Computed values

Within r2SCAN+rVV10, FrGdZnPo3 (Cmcm) is found to have an EFG tensor eigenvalue Vzz for Fr of 8.60 ×10²¹ V/m², an EFG asymmetry parameter η at the Fr site of 0.49, an EFG tensor eigenvalue Vzz for Gd of 4.64 ×10²¹ V/m², an EFG asymmetry parameter η at the Gd site of 0.36, a Gd NQCC (absolute value) of 143 MHz and a highest Gd NQR frequency of 72.8 MHz. Within r2SCAN+rVV10, Sr2CaPd4Bi3 (P-4m2) is found to have an EFG tensor eigenvalue Vzz for Sr of 1.79 ×10²¹ V/m², an EFG asymmetry parameter η at the Sr site of 0.04, a Sr NQCC (absolute value) of 13.2 MHz, a highest Sr NQR frequency of 2.20 MHz, an EFG tensor eigenvalue Vzz for Ca of 2.99 ×10²¹ V/m² and an EFG asymmetry parameter η at the Ca site of 0.00. Within r2SCAN+U, CrSbO5 (C2/c) is found to have an EFG tensor eigenvalue Vzz for Cr of -6.26 ×10²¹ V/m², an EFG asymmetry parameter η at the Cr site of 0.89, a Cr NQCC (absolute value) of 22.7 MHz, a highest Cr NQR frequency of 12.8 MHz, an EFG tensor eigenvalue Vzz for Sb of -13.4 ×10²¹ V/m² and an EFG asymmetry parameter η at the Sb site of 0.39. Within r2SCAN+rVV10, NiMnTe2 (P21/c) is found to have an EFG tensor eigenvalue Vzz for Ni of 2.25 ×10²¹ V/m², an EFG asymmetry parameter η at the Ni site of 0.45, a Ni NQCC (absolute value) of 8.80 MHz, a highest Ni NQR frequency of 4.55 MHz, an EFG tensor eigenvalue Vzz for Mn of 2.93 ×10²¹ V/m² and an EFG asymmetry parameter η at the Mn site of 0.35. Within r²SCAN, Cu4Au2Al (I4/mmm) is found to have an EFG tensor eigenvalue Vzz for Cu of 2.70 ×10²¹ V/m², an EFG asymmetry parameter η at the Cu site of 0.68, a Cu NQCC (absolute value) of 14.4 MHz, a highest Cu NQR frequency of 7.71 MHz, an EFG tensor eigenvalue Vzz for Al of 0.60 ×10²¹ V/m² and an EFG asymmetry parameter η at the Al site of 0.00. Ba2VS3F2 (Pnma) was studied in r²SCAN, where its EFG tensor eigenvalue Vzz for Ba equals 1.81 ×10²¹ V/m², its EFG asymmetry parameter η at the Ba site equals 0.17, its Ba NQCC (absolute value) equals 10.3 MHz, its highest Ba NQR frequency equals 5.19 MHz, its EFG tensor eigenvalue Vzz for V equals 2.01 ×10²¹ V/m² and its EFG asymmetry parameter η at the V site equals 0.51. Within r2SCAN+rVV10, Y4BiP2 (Cmcm) is found to have an EFG tensor eigenvalue Vzz for Bi of -29.2 ×10²¹ V/m², an EFG asymmetry parameter η at the Bi site of 0.55, a Bi NQCC (absolute value) of 298 MHz, a highest Bi NQR frequency of 48.4 MHz, an EFG tensor eigenvalue Vzz for P of -0.84 ×10²¹ V/m² and an EFG asymmetry parameter η at the P site of 0.04. Within r2SCAN+U, Rb4NaNi3F12 (Im-3m) is found to have an EFG tensor eigenvalue Vzz for Rb of 0.86 ×10²¹ V/m², an EFG asymmetry parameter η at the Rb site of 0.87, a Rb NQCC (absolute value) of 2.77 MHz, a highest Rb NQR frequency of 1.55 MHz, an EFG tensor eigenvalue Vzz for Na of 0.34 ×10²¹ V/m² and an EFG asymmetry parameter η at the Na site of 0.00. Within r²SCAN, CaMn4Ge6 (I-42m) is found to have an EFG tensor eigenvalue Vzz for Ca of 1.83 ×10²¹ V/m², an EFG asymmetry parameter η at the Ca site of 0.29, a Ca NQCC (absolute value) of 1.81 MHz, a highest Ca NQR frequency of 0.384 MHz, an EFG tensor eigenvalue Vzz for Mn of -5.27 ×10²¹ V/m² and an EFG asymmetry parameter η at the Mn site of 0.67. Ag2HfF6 (P21/c) was studied in r²SCAN, where its EFG tensor eigenvalue Vzz for Ag equals 3.29 ×10²¹ V/m², its EFG asymmetry parameter η at the Ag site equals 0.70, its EFG tensor eigenvalue Vzz for Hf equals 7.68 ×10²¹ V/m², its EFG asymmetry parameter η at the Hf site equals 0.36, its Hf NQCC (absolute value) equals 626 MHz and its highest Hf NQR frequency equals 132 MHz. Within r2SCAN+rVV10, Fr2CuScCl6 (Fm-3m) is found to have an EFG tensor eigenvalue Vzz for Fr of 0.00 ×10²¹ V/m², an EFG tensor eigenvalue Vzz for Cu of 0.00 ×10²¹ V/m², an EFG tensor eigenvalue Vzz for Sc of 0.00 ×10²¹ V/m², an EFG tensor eigenvalue Vzz for Cl of 9.09 ×10²¹ V/m², an EFG asymmetry parameter η at the Cl site of 0.00 and a Cl NQCC (absolute value) of 18.0 MHz. Within r²SCAN, YbMnSb2 (P4/nmm) is found to have an EFG tensor eigenvalue Vzz for Mn of 0.97 ×10²¹ V/m², an EFG asymmetry parameter η at the Mn site of 0.00, a Mn NQCC (absolute value) of 7.74 MHz and a highest Mn NQR frequency of 2.32 MHz. Within r²SCAN, FeNiRh4Ga2 (P4/mmm) is found to have an EFG tensor eigenvalue Vzz for Rh of -1.34 ×10²¹ V/m² and an EFG asymmetry parameter η at the Rh site of 0.21. Within r²SCAN, Ti2Au8Zn (C2/m) is found to have an EFG tensor eigenvalue Vzz for Ti of 1.49 ×10²¹ V/m², an EFG asymmetry parameter η at the Ti site of 0.88, a Ti NQCC (absolute value) of 8.91 MHz, a highest Ti NQR frequency of 1.75 MHz, an EFG tensor eigenvalue Vzz for Zn of 4.59 ×10²¹ V/m² and an EFG asymmetry parameter η at the Zn site of 0.40. Within r²SCAN, Ca3Al2Ge2 (C2/m) is found to have an EFG tensor eigenvalue Vzz for Al of 1.19 ×10²¹ V/m², an EFG asymmetry parameter η at the Al site of 0.22, an Al NQCC (absolute value) of 4.22 MHz, a highest Al NQR frequency of 1.25 MHz, an EFG tensor eigenvalue Vzz for Ge of 11.6 ×10²¹ V/m² and an EFG asymmetry parameter η at the Ge site of 0.00. Within r²SCAN, C15 ScIr2 (Fd-3m) is found to have an EFG tensor eigenvalue Vzz for Sc of 0.00 ×10²¹ V/m².